Calculated properties

A surface Ta atom (bonded to 5 N, and to In of the adsorbate; 0.6 Å below the adsorbate-free surface's top heavy atom) beside reacted InMe3 (split into CH3In (on Ta) and 2 × CH3 (on Ta)) on distorted, bare (100) slab of cubic TaN (θ = 0.65 nm⁻²) was studied in r²SCAN ΔSCF on r²SCAN+rVV10 geometries (remark: its lab check passed, but had no case like this; the thin slab distorts; the surface is metastable, as it has a lower form; the slab is probably too thin, so it may be 0.4 eV off; other products may be lower), where its core-level Ta 4f7/2 binding-energy shift (relative to the substrate's own line) equals -0.25 eV, its initial-state part of the Ta 4f7/2 shift (relative to the substrate's own line) equals -0.32 eV and its final-state (screening) part of the Ta 4f7/2 shift (relative to the substrate's own line) equals 0.07 eV.